At the DD-r²SCAN level, an As-on-Hf substitution (AsHf) in monoclinic HfO2 in P2_1/c, no. 14 (overall spin moment 1 μB when the defect charge is -2, 0 μB when it is -3) (remark: one charge is never the lowest (negative U); the same atoms are lower as another defect) shows a mass-weighted displacement ΔQ between charge states -2 and -3 of 3.70 amu^½ Å and a largest atom displacement on changing charge state, -2/-3 of 0.24 Å.